DFT-r2SCAN predicts that CuFeHfSc (No. 99) has a L* value of 73, an a* value of -1, a CIELAB b* of 1 and a CIELAB chroma C* of 1.